Computed values

compound  space group  system  method  remark  result  experiment
bixbyite In<sub>2</sub>O<sub>3</sub>  Ia-3  copper-for-indium substitution (Cu<sub>In</sub>), in its lowest form at each charge  DD-r2SCAN  the spin is unsure; not checked against measurements  transition level ε(1+/0) measured from the VBM 0.78 eV; pressure coefficient of the (+1/0) transition level relative to the valence band maximum -15 meV/GPa; pressure coefficient of E<sub>C</sub> − ε(+1/0) 50 meV/GPa  -
alpha-Al<sub>2</sub>O<sub>3</sub>  R-3c  interstitial arsenic (As<sub>i</sub>)  HSE06  a lower state may be missing; the host's gap may be too narrow; this method missed its lab check  transition level ε(3+/1+) measured from the VBM 4.26 eV; transition level ε(3+/1+) measured down from the CBM 3.85 eV; transition level ε(1+/1-) measured from the VBM 5.74 eV; transition level ε(1+/1-) measured down from the CBM 2.37 eV  -
α-Ga<sub>2</sub>O<sub>3</sub>  -  interstitial cobalt (Co<sub>i</sub>)  r2SCAN with HSE06 band edges  a lower state may be missing; less sure for a partly filled d or f shell; an unsure finite-size correction; the host's gap may be too narrow  transition level ε(3+/2+) measured from the VBM 2.66 eV; transition level ε(3+/2+) measured down from the CBM 1.98 eV  -
YAl<sub>3</sub>N<sub>4</sub>  Cm  copper-for-yttrium substitution (Cu<sub>Y</sub>), an ordered alloy  HSE06  not converged with the cell's size; less sure for a partly filled d or f shell; the host's gap may be too narrow; this method missed its lab check  transition level ε(4+/2+) measured from the VBM 0.73 eV; transition level ε(4+/2+) measured down from the CBM 3.01 eV  -
interstitial metal atom, Al, in organosilicate low-k dielectric (SiCOH) with [CH3]/[Si] = 2/3  -  mean over cells' lowest sites  PBEsol on r2SCAN geometries  not checked against measurements; the glass is a bond-switching model  transition level ε(2+/1+) measured from the VBM 0.22 eV; transition level ε(1+/0) measured from the VBM 4.31 eV  -
an adatom of O on free-standing monolayer 2H-MoSe2  -  -  HSE06  the defect holds the carrier little better than the perfect sheet does; the same atoms are lower as another defect; such values missed their lab check  transition level ε(0/1-) measured from the VBM 2.15 eV; transition level ε(0/1-) measured down from the CBM -0.17 eV; position of the 0/-1 defect transition level relative to E<sub>vac</sub> -3.58 eV  -
substitutional In on the Sn site in freestanding SnO monolayer  -  -  r2SCAN+rVV10+SOC  such values missed their lab check  transition level ε(1+/0) measured from the VBM 0.23 eV; transition level ε(1+/0) measured down from the CBM 3.17 eV; position of the +1/0 defect transition level relative to E<sub>vac</sub> -5.63 eV; transition level ε(0/1-) measured from the VBM 1.55 eV; transition level ε(0/1-) measured down from the CBM 1.86 eV; position of the 0/-1 defect transition level relative to E<sub>vac</sub> -4.31 eV  -
4H-SiC  -  erbium-for-silicon substitution (Er<sub>Si</sub>), on the 2a site with 4 C neighbours at a mean 1.88 Å  HSE06  the host's gap may be too narrow; not checked against measurements; 4f levels left out  transition level ε(1+/0) measured from the VBM 0.22 eV; transition level ε(1+/0) measured down from the CBM 2.92 eV; transition level ε(0/1-) measured from the VBM 0.71 eV; transition level ε(0/1-) measured down from the CBM 2.43 eV  SiC (4H, P63mc): defect level above the valence band = 0.75 eV (for Er, donor, DLTS)
monoclinic HfO2  P21/c  N on O's site, on the 4e site with 3 Hf + 1 O neighbours at a mean 2.19 Å  HSE06  a charge may not be stable; an unsure finite-size correction; the carriers may be the host's own; the host's gap may be too narrow; not checked against measurements  transition level ε(5+/4+) measured from the VBM 0.27 eV; transition level ε(5+/4+) measured down from the CBM 5.42 eV  -
low-density a-SiO<sub>2</sub> with one extra In atom  -  mean over cells' lowest sites  r2SCAN+rVV10 on r2SCAN geometries  not checked against measurements; the glass is a bond-switching model; inside a band  transition level ε(2+/1+) measured from the VBM -0.26 eV  -
rhombohedral BaTiO<sub>3</sub>  -  interstitial carbon (C<sub>i</sub>)  DD-RSH-CAM  a lower state may be missing; this method missed its lab check  transition level ε(4+/2+) measured from the VBM 3.55 eV; transition level ε(4+/2+) measured down from the CBM 1.75 eV; transition level ε(2+/1-) measured from the VBM 3.98 eV; transition level ε(2+/1-) measured down from the CBM 1.32 eV; transition level ε(1-/2-) measured from the VBM 4.26 eV; transition level ε(1-/2-) measured down from the CBM 1.05 eV  -
anatase TiO2  I41/amd  interstitial W  DD-RSH-CAM  a lower state may be missing; spin-orbit coupling matters here, and is left out; less sure for a partly filled d or f shell; this method missed its lab check  transition level ε(4+/3+) measured from the VBM 3.66 eV; transition level ε(4+/3+) measured down from the CBM 1.00 eV; transition level ε(3+/2+) measured from the VBM 4.02 eV; transition level ε(3+/2+) measured down from the CBM 0.64 eV  -
HfZrO4  Cmmm  interstitial P  DD-RSH-CAM  a lower state may be missing; an unsure finite-size correction; this method missed its lab check  transition level ε(5+/3+) measured from the VBM 3.67 eV; transition level ε(5+/3+) measured down from the CBM 2.78 eV  -
C  Fd-3m  N on C's site next to Si on C's site, in its lowest form at each charge  HSE06  -  transition level ε(0/1-) measured from the VBM 4.19 eV; pressure coefficient of the (0/-1) transition level relative to the valence band maximum 1 meV/GPa; pressure coefficient of E<sub>C</sub> − ε(0/-1) 4 meV/GPa  -
2H-MoS<sub>2</sub>  P6<sub>3</sub>/mmc  sodium-for-molybdenum substitution (Na<sub>Mo</sub>)  r2SCAN+rVV10 with HSE06 band edges  a charge may not be stable; a lower state may be missing; an unsure finite-size correction  transition level ε(2-/3-) measured from the VBM 1.42 eV; transition level ε(2-/3-) measured down from the CBM 0.06 eV  -
hexagonal CdS  -  antimony-for-cadmium substitution (Sb<sub>Cd</sub>)  HSE06 + a hydrogenic model with r2SCAN's band mass  -  transition level ε(1+/0) measured from the VBM 2.20 eV; transition level ε(1+/0) measured down from the CBM 0.03 eV  -